Calculated properties

compound, system, method, remark, result
SiH3OCH(CH3)2(a) → SiH2OCH(CH3)2(a) + H(a) step on the C49-TiSi2(021) slab terminated by Si (bulk cell with a < c < b), -, RPBE//rev-vdW-DF2, "the barrier may be too low, as DFT didn't follow the whole path", energy of the transition state relative to the gas-phase reactant 0.49 eV
"bond-breaking step MoF6* → MoF5* + F* on fluorine-precovered molybdenum (110), 10.7 F nm⁻²", lateral cell area: 1.12 nm², optB88-vdW//rev-vdW-DF2, "the same calculation in rev-vdW-DF2 missed its lab check on clean surfaces' barriers; the layer has a lower arrangement that the search missed; the layer rearranges into a higher form than its reference, and a lower one may exist; any barrier to entering the layer is left out; DFT didn't follow the whole path", energy of the transition state relative to the gas-phase reactant -1.62 eV
the reaction Ru(PhEt)(chd)* → Ru(chd)* + PhEt* on Ru(10-15), "PhEt: ethylbenzene, chd: 1,3-cyclohexadiene", RPBE//rev-vdW-DF2, "the barrier may be too low, as DFT didn't follow the whole path", energy of the transition state relative to the gas-phase reactant -2.34 eV
the reaction RhH(CO)4* → RhH(CO)3* + CO* on Rh(111), -, optB88-vdW//rev-vdW-DF2, "the same calculation in rev-vdW-DF2 missed its lab check; the barrier may be far too high, as the path may not begin at the reactant's lowest pose; it probably has a faster way to split", energy of the transition state relative to the gas-phase reactant -3.36 eV
reaction Al(C2H5)3* → Al(C2H5)2* + C2H5* on Al/Ni-terminated NiAl(110) precovered with 4.3 CO per nm², lateral cell area: 0.94 nm², rev-vdW-DF2, this method missed its lab check on clean surfaces' barriers, "energy of the transition state relative to the gas-phase reactant -1.02 eV; energy of the transition state less that on the clean surface, both relative to the gas -0.04 eV"
the reaction Ir(EtCp)(cod)* → Ir(cyclo[C(CHCH3)CHCHCHCH])(cod)* + H* on Ir(111) precovered with 0.6 (EtCp) per nm², "1.61 nm² cell, cod: 1,5-cyclooctadiene", r2SCAN+rVV10//rev-vdW-DF2, the same calculation in rev-vdW-DF2 missed its lab check on clean surfaces' barriers; any barrier to entering the layer is left out, energy of the transition state relative to the gas-phase reactant -0.89 eV
reaction C6H6* → cyclo[CCHCHCHCHCH]* + H* on Si-terminated tetragonal WSi2(112), -, RPBE//rev-vdW-DF2, -, energy of the transition state relative to the gas-phase reactant 1.06 eV
reaction Mo(N(CH3)2)4* → Mo(N(CH3)2)3* + N(CH3)2* on Si-terminated tetragonal MoSi2(112) precovered with 15.7 Si per nm², lateral cell area: 1.65 nm², optB88-vdW//rev-vdW-DF2, "the same calculation in rev-vdW-DF2 missed its lab check on clean surfaces' barriers; the barrier may be too high, as the path starts above the reactants' lowest state; the search may have missed a lower arrangement of the layer; the layer is metastable", energy of the transition state relative to the gas-phase reactant -2.30 eV
elementary step Si3H8* → SiH3SiHSiH3* + H* at the Co/Si-terminated (110) surface of CoSi2, -, rev-vdW-DF2, "this method missed its lab check; a lower path, on which other bonds change too, may exist; it probably has a faster way to split; only an estimate, as no saddle converged; a reactant or product has no intact minimum", energy of the transition state relative to the gas-phase reactant -0.28 eV
reaction CuCl* → Cu* + Cl* on Al-terminated θ-CuAl2(001) precovered with 6.8 CH3 per nm², lateral cell area: 1.46 nm², RPBE//rev-vdW-DF2, "the saddle has no imaginary mode on a rigid slab; the surface itself rearranges; the layer rearranges into a higher form than its reference, and a lower one may exist", energy of the transition state relative to the gas-phase reactant -1.34 eV
reaction cyclo[CH(SiH3)CHCHCHCH]* → (Cp)* + SiH3* on Sc/Si-terminated ScSi(010) (axes c < a < b), -, r2SCAN+rVV10//rev-vdW-DF2, the same calculation in rev-vdW-DF2 missed its lab check, energy of the transition state relative to the gas-phase reactant -1.86 eV
the reaction AlH2(EtCp)* → AlH2* + (EtCp)* on Al/Ir-terminated IrAl(110), -, RPBE//rev-vdW-DF2, "the path may rise further; only an estimate, as no saddle converged", energy of the transition state relative to the gas-phase reactant -1.85 eV
the reaction Al(acac)(CH3)2* → Al(acac)(CH3)* + CH3* on Al/Co-terminated CoAl(110), acac: acetylacetonate, RPBE//rev-vdW-DF2, the program warned about an electronic state, energy of the transition state relative to the gas-phase reactant 0.70 eV
the reaction RuO4* → RuO3* + O* on Al-terminated RuAl(100) precovered with 6.5 CH3 per nm², 1.07 nm² cell, optB88-vdW//rev-vdW-DF2, "the same calculation in rev-vdW-DF2 missed its lab check on clean surfaces' barriers; the barrier may be too high, as the path starts above the reactants' lowest state; the saddle has no imaginary mode on a rigid slab; the layer rearranges into a higher form than its reference, and a lower one may exist", "energy of the transition state relative to the gas-phase reactant -5.43 eV; energy of the transition state less that on the clean surface, both relative to the gas 2.15 eV"
the reaction Si2H6* → SiH3SiH2* + H* on Si-terminated TaSi2(10-12), -, optB88-vdW//rev-vdW-DF2, the same calculation in rev-vdW-DF2 missed its lab check; it probably has a faster way to split; the saddle is mainly another motion than the bond's breaking; further bonds break past the saddle, energy of the transition state relative to the gas-phase reactant -0.98 eV
the reaction Al(CH3CH(CH2)CH3)I2* → Al(CH3CH(CH2)CH3)I* + I* on Al-terminated Al3Ti(110), -, RPBE//rev-vdW-DF2, -, energy of the transition state relative to the gas-phase reactant -0.82 eV
the reaction BCl3* → BCl2* + Cl* on Cu(111), -, RPBE//rev-vdW-DF2, -, energy of the transition state relative to the gas-phase reactant 0.95 eV